{"compound": "triclinic Ni10Sn5P3 (nickel tin phosphide)", "space_group": "P-1", "method": "r2SCAN", "P 3p orbital occupancy per atom": 3.8, "phosphorus 3p band centre (filled states only, Fermi level at zero) [eV]": -5.33}
{"compound": "KAuGeS3", "space_group": "P21/c", "method": "r2SCAN+rVV10", "Ge 4p orbital occupancy per atom": 2.2, "S 3p orbital occupancy per atom": 4.7, "S 3p-band center vs. VBM (occupied states) [eV]": -2.38}
{"compound": "cubic TaCoIrCu intermetallic", "space_group": "F-43m", "method": "r2SCAN", "Cu 3d orbital occupancy per atom": 9.7, "copper 3d band centre (filled states only, Fermi level at zero) [eV]": -2.63}
{"compound": "tetragonal Ni6Se2Si", "space_group": "I4mm", "method": "r2SCAN", "Ni 3d orbital occupancy per atom": 8.9, "nickel 3d band centre (filled states only, Fermi level at zero) [eV]": -2.20, "Si 3p orbital occupancy per atom": 3.1, "silicon 3p band centre (filled states only, Fermi level at zero) [eV]": -5.22, "Se 4p orbital occupancy per atom": 4.5, "selenium 4p band centre (filled states only, Fermi level at zero) [eV]": -5.21}
{"compound": "orthorhombic CeTh3N4 (cerium thorium nitride)", "space_group": "Cmmm", "method": "r2SCAN", "Ce 5d orbital occupancy per atom": 1.7, "cerium 5d band centre (filled states only, Fermi level at zero) [eV]": -2.69, "Ce 4f orbital occupancy per atom": 1.1, "cerium 4f band centre (filled states only, Fermi level at zero) [eV]": -0.67, "Th 6d orbital occupancy per atom": 1.9, "thorium 6d band centre (filled states only, Fermi level at zero) [eV]": -2.99}
{"compound": "CsRb2CoCl5", "space_group": "I4/mcm", "method": "r2SCAN+U+rVV10", "Cs 5p orbital occupancy per atom": 6.0, "Cs 5p-band center vs. VBM (occupied states) [eV]": -6.15, "Rb 4p orbital occupancy per atom": 6.0, "Rb 4p-band center vs. VBM (occupied states) [eV]": -8.80, "Co 3d orbital occupancy per atom": 7.2, "Co 3d-band center vs. VBM (occupied states) [eV]": -2.85}
{"compound": "SnSbAsSe", "space_group": "R3m", "method": "r2SCAN+rVV10", "Sn 5s orbital occupancy per atom": 1.8, "Sn 5s-band center vs. VBM (occupied states) [eV]": -5.94, "Sn 5p orbital occupancy per atom": 1.9, "Sb 5s orbital occupancy per atom": 1.8, "Sb 5s-band center vs. VBM (occupied states) [eV]": -8.60, "Sb 5p orbital occupancy per atom": 2.9}
{"compound": "triclinic C11H16N3O8P", "space_group": "P-1", "method": "r2SCAN+rVV10", "C 2p orbital occupancy per atom": 2.9, "C 2p-band center vs. VBM (occupied states) [eV]": -4.84, "H 1s orbital occupancy per atom": 0.6, "H 1s-band center vs. VBM (occupied states) [eV]": -4.97, "P 3p orbital occupancy per atom": 1.9, "P 3p-band center vs. VBM (occupied states) [eV]": -4.23}
{"compound": "orthorhombic Y2BiFeO7 (yttrium bismuth iron oxide)", "space_group": "Imma", "method": "r2SCAN+U", "Fe 3d orbital occupancy per atom": 5.6, "Fe 3d-band center vs. VBM (occupied states) [eV]": -5.82, "O 2p orbital occupancy per atom": 5.0, "O 2p-band center vs. VBM (occupied states) [eV]": -3.08}
{"compound": "tetragonal Bi2ClO4Tm", "space_group": "P4/mmm", "method": "r2SCAN", "Tm 5d orbital occupancy per atom": 1.1, "Tm 5d-band center vs. VBM (occupied states) [eV]": -3.03, "Bi 6s orbital occupancy per atom": 1.7, "Bi 6s-band center vs. VBM (occupied states) [eV]": -8.16, "Bi 6p orbital occupancy per atom": 1.4, "Bi 6p-band center vs. VBM (occupied states) [eV]": -3.44}
{"compound": "triclinic C13H13Cl2CuN3OS", "space_group": "P-1", "method": "r2SCAN+rVV10", "Cl 3p orbital occupancy per atom": 5.6, "Cl 3p-band center vs. VBM (occupied states) [eV]": -2.37}
{"compound": "hexagonal Ba4IrCuZn2 intermetallic", "space_group": "P-6m2", "method": "r2SCAN+rVV10", "Zn 3d orbital occupancy per atom": 10, "zinc 3d band centre (filled states only, Fermi level at zero) [eV]": -7.39}
{"compound": "monoclinic C3H6N4O3", "space_group": "C2/c", "method": "r2SCAN+rVV10", "C 2p orbital occupancy per atom": 1.7, "C 2p-band center vs. VBM (occupied states) [eV]": -6.15, "H 1s orbital occupancy per atom": 0.5, "H 1s-band center vs. VBM (occupied states) [eV]": -7.42, "O 2p orbital occupancy per atom": 4.7, "O 2p-band center vs. VBM (occupied states) [eV]": -2.57}
{"compound": "monoclinic Ba3In7Sn4 intermetallic", "space_group": "C2/m", "method": "r2SCAN", "Sn 5s orbital occupancy per atom": 1.4, "tin 5s band centre (filled states only, Fermi level at zero) [eV]": -7.34, "Sn 5p orbital occupancy per atom": 2.9, "tin 5p band centre (filled states only, Fermi level at zero) [eV]": -2.78}
{"compound": "cubic IrGaGe (iridium gallium germanide)", "space_group": "F-43m", "method": "r2SCAN", "Ge 4s orbital occupancy per atom": 1.4, "germanium 4s band centre (filled states only, Fermi level at zero) [eV]": -9.05, "Ge 4p orbital occupancy per atom": 2.5, "germanium 4p band centre (filled states only, Fermi level at zero) [eV]": -4.22}
{"compound": "tetragonal NiPt12In3 intermetallic", "space_group": "P4/mmm", "method": "r2SCAN", "Ni 3d orbital occupancy per atom": 8.6, "nickel 3d band centre (filled states only, Fermi level at zero) [eV]": -2.37, "Pt 5d orbital occupancy per atom": 9.0, "platinum 5d band centre (filled states only, Fermi level at zero) [eV]": -3.25, "In 5s orbital occupancy per atom": 1.1, "indium 5s band centre (filled states only, Fermi level at zero) [eV]": -6.56}